DFT results

r2SCAN+rVV10 gives Sn6AuSe3S2 (C2/m) a bare plasma frequency ω_pl of 3.95 eV, a v_F,rms of 7.14 ×10⁵ m/s, a bulk resistivity × electron mean free path of 24.0 ×10⁻¹⁶ Ω m², a minimum unscreened plasma frequency of 3.67 eV, an ω_p,max of 4.33 eV and a resistivity scaling figure of merit ρλ for the best axis of 20.6 ×10⁻¹⁶ Ω m². r²SCAN gives Hf2Ru5B2As (P4/mbm) a bare plasma frequency ω_pl of 2.86 eV, a v_F,rms of 3.57 ×10⁵ m/s, a bulk resistivity × electron mean free path of 24.7 ×10⁻¹⁶ Ω m², a minimum unscreened plasma frequency of 1.70 eV, an ω_p,max of 4.33 eV and a resistivity scaling figure of merit ρλ for the best axis of 12.1 ×10⁻¹⁶ Ω m². r²SCAN predicts that Mg2Ba3 (P-3m1) has a CIE L* of 73, a CIE a* of -3, a colour coordinate b* of -2 and a C*_ab of 3. r²SCAN gives SnMg2LaSi (I4mm) a ρ × λ (worst axis) of 25.2 ×10⁻¹⁶ Ω m². r²SCAN gives TaW2Mo (Imm2) an avg. Bader vol. (Ta) of 14.4 Å^3, an avg. Bader vol. (W) of 17.4 Å^3 and an avg. Bader vol. (Mo) of 15.8 Å^3. r²SCAN predicts that Zr2ZnGa2 (C2/m) has a σ_abs/V for a small spherical nanoparticle in water at λ = 400–700 nm of 14 μm²/μm³ and a σ_abs/V for a small spherical nanoparticle in water at λ = 700–1350 nm of 6.1 μm²/μm³. r²SCAN gives Al3LuCaO7 (P21) a m_e* at 2° from the (100) plane normal of 0.51 m_0 and an electron effective mass perpendicular to that direction of 0.44 m_0. r²SCAN predicts that Mn2MgSe3 (Immm) has a magnetization M of 0.00 Bohr magnetons per atom. r²SCAN gives Fe2Rh3 (I4/mmm) a μ_0M of 1.69 T and a spin polarization at the Fermi level of -17 %. r2SCAN shifted to the HSE06 gap predicts that K2ThAs2O8 (P21/c) has a direct absorption onset at α = 1 μm⁻¹ of 6.35 eV, a calculated absorption onset energy minus bandgap of 0.17 eV, a direct absorption onset at α = 10 μm⁻¹ of 6.94 eV, a direct absorption coefficient at 589 nm of 0.00 per μm and an ideal solar cell efficiency η (thickness L = 0.5 μm, direct absorption) of 0.0 %. r²SCAN gives In3Ni5Ge2 (Cmcm) a wavelength of the reflectance dip of 410 nm and a R at the reflectance dip of 40 %. r²SCAN predicts that Ti5B2As (I4/mcm) has a titanium 3d density of states at the Fermi energy per eV per titanium atom of 1.22, a boron 2p density of states at the Fermi energy per eV per boron atom of 0.12, an arsenic 4s density of states at the Fermi energy per eV per arsenic atom of 0.011 and an arsenic 4p density of states at the Fermi energy per eV per arsenic atom of 0.058. r²SCAN gives W4AlS8 (F-43m) an aluminum 3p density of states at the Fermi energy per eV per aluminum atom of 0.041, a tungsten 5d density of states at the Fermi energy per eV per tungsten atom of 1.56 and a sulfur 3p density of states at the Fermi energy per eV per sulfur atom of 0.15. r²SCAN gives Pd4TiZrHfAs4 (Pm) a bare plasma frequency ω_pl of 0.82 eV, a v_F,rms of 2.22 ×10⁵ m/s, a bulk resistivity × electron mean free path of 175 ×10⁻¹⁶ Ω m², a minimum unscreened plasma frequency of 0.57 eV, an ω_p,max of 1.01 eV and a resistivity scaling figure of merit ρλ for the best axis of 106 ×10⁻¹⁶ Ω m². r2SCAN+U predicts that Ni2ZnSbO6 (R3) has a Bader partial charge averaged over Zn sites of 1.40 e, a Bader partial charge averaged over Ni sites of 1.41 e, a Bader partial charge averaged over Sb sites of 3.01 e and a Bader partial charge averaged over O sites of -1.20 e. r²SCAN gives AgPd2Mn (P4/mmm) a nearest-neighbour bond length d(Mn–Pd) of 2.76 Å and a nearest-neighbour bond length d(Pd–Ag) of 2.76 Å. r²SCAN predicts that ZrNp3P4 (Cmmm) has an occupied P 3p band center relative to the Fermi level of -3.04 eV. r²SCAN predicts that Al4Zn2Zr3 (C2/m) has an enthalpy of formation of -0.52 eV/atom. r2SCAN+rVV10 gives Sr4SbAsI2 (P2/m) a modulus of the arsenic nuclear quadrupole coupling e²Qq/h of 28.8 MHz and a highest pure quadrupole resonance frequency of arsenic of 15.1 MHz. r2SCAN+U predicts that CsLiUI6 (P-31c) has an enthalpy of formation of -1.32 eV/atom. r²SCAN gives Mg2YLa6 (Fmmm) a local magnetic moment on Y of -0.21 μ_B and a local magnetic moment on Mg of -0.03 μ_B. r²SCAN gives RhTiAs (P-62m) a titanium 3d density of states at the Fermi energy per eV per titanium atom of 0.73, a rhodium 4d density of states at the Fermi energy per eV per rhodium atom of 0.42, an arsenic 4s density of states at the Fermi energy per eV per arsenic atom of 0.009 and an arsenic 4p density of states at the Fermi energy per eV per arsenic atom of 0.11. r²SCAN gives InCo4Y7Ge12 (P4/m) a ρ × λ (worst axis) of 57.0 ×10⁻¹⁶ Ω m². r2SCAN+rVV10 predicts that RbTl2CdBr5 (I4/mcm) has a V/N of 32.5 Å³ per atom. HSE predicts that CrNaGeSe3 (P21/m) has a calculated VBM–CBM gap of 1.25 eV. r²SCAN gives Rb2CaIrO6 (Fm-3m) a magnetization M of 0.09 Bohr magnetons per atom. r²SCAN gives BaZnPb (P63/mmc) a number of electrons in occupied 6p states per Pb atom of 4.2 and an occupied Pb 6p band center relative to the Fermi level of -1.77 eV. r²SCAN gives Nb2TaScC4 (P2/m) an elastic constant C11 of 555 GPa, an elastic constant C12 of 135 GPa, an elastic constant C13 of 157 GPa, an elastic constant C22 of 558 GPa, an elastic constant C23 of 157 GPa and an elastic constant C33 of 531 GPa. HSE predicts that langasite NbFe3Ba3Si2O14 has a calculated VBM–CBM gap of 4.02 eV. r²SCAN gives YAu2GaAl (P4/nmm) a Re(ε) at 633 nm of -6.4 and an ε″(633 nm) of 15. r²SCAN predicts that Ir3Ni2Fe (C2/m) has a calculated VBM–CBM gap of 0.00 eV. r2SCAN+rVV10 gives C16H10N4 (P-1) an elastic constant C11 of 14.6 GPa, an elastic constant C12 of 8.7 GPa, an elastic constant C13 of 10.2 GPa, an elastic constant C22 of 16.0 GPa, an elastic constant C23 of 17.6 GPa and an elastic constant C33 of 60.8 GPa.